First-principles data

r²SCAN gives Ta4Mo (space group I4/m, no. 87) a minimum Ta–Mo interatomic distance of 2.77 Å. r²SCAN predicts that CaFeIrC2 (space group Cm, no. 8) has a stiffness matrix element C11 of 160 GPa, a stiffness matrix element C12 of 58.8 GPa, a stiffness matrix element C13 of 44.6 GPa, a stiffness matrix element C22 of 304 GPa, a stiffness matrix element C23 of 140 GPa and a stiffness matrix element C33 of 123 GPa. r²SCAN predicts that Sr2MgRhO6 (space group I4/m) has a main component Vzz of the EFG tensor at Sr of -2.74 ×10²¹ V/m², a ηQ(Sr) of 0.00, a Sr quadrupolar coupling magnitude of 20.2 MHz, a highest NQR transition frequency for Sr of 3.37 MHz, a main component Vzz of the EFG tensor at Mg of 0.155 ×10²¹ V/m² and a ηQ(Mg) of 0.00. r²SCAN gives Ti4C3Bi (space group R-3m, no. 166) a volume dependence of the magnetic moment, ∂ln m/∂ln V of 4.43 and a K of 152 GPa. r2SCAN+U gives CuNiF4 (space group P21/c, no. 14) a stiffness matrix element C46 of -25.4 GPa. r2SCAN+rVV10 gives PaOAt2 (space group R3m, no. 160) a magnetic moment of 0.2 μB/atom. r2SCAN+U shifted to the HSE06 gap gives ZnCr(BO3)2 (space group R-3, no. 148) a theoretical onset–gap separation (E_onset − E_gap) of 0.42 eV, an E_onset (direct absorption, α = 10/μm) of 2.21 eV, an α_dir(589 nm) of 0.00 per μm and a theoretical maximum power conversion efficiency of a 0.5 μm thick solar cell from direct absorption of 14.1 %. r²SCAN predicts that Zr3Au2Ga4 (space group C2/m, no. 12) has a number of electrons in occupied 4p states per Ga atom of 2.4 and an EF-referenced center of mass of the occupied Ga 4p partial DOS of -3.35 eV. r²SCAN gives Nb3WB4 (space group Pm, no. 6) an imaginary part of the interband dielectric function at 0.5 eV of 44, an imaginary part of the interband dielectric function at 0.75 eV of 44, an imaginary part of the interband dielectric function at 1 eV of 32, an imaginary part of the interband dielectric function at 1.25 eV of 27, an imaginary part of the interband dielectric function at 1.5 eV of 23 and an imaginary part of the interband dielectric function at 2 eV of 20. r²SCAN gives Ni4Pt (space group I4/m, no. 87) an unsigned on-site spin magnetic moment (Ni, w/ SOC) of 0.85 μB, an unsigned on-site spin magnetic moment (Pt, w/ SOC) of 0.39 μB and a net μ_spin (SOC) of 3.50 μB per formula unit. r²SCAN gives K2Ag2Au (space group Immm) a resistivity × MFP, worst axis of 43.8 ×10⁻¹⁶ Ω m². r2SCAN+rVV10 predicts that C9H6O2 (space group P-1, no. 2) has a mh at 8° to the (100) plane normal of 1.7 mₑ and a m*h,b of 4.7 mₑ.